Computed values

Ni1 Si2, A-type step on the (111) surface, fluorite (C1) lattice, unreconstructed, monolayer-high step by DFT-PBEsol (remark: the same calculation in r2SCAN+rVV10 missed its lab check; not converged with the slab's thickness or the k-mesh) -> step line energy normalized to that of the B step (close-packed, triangular microfacet) 1.97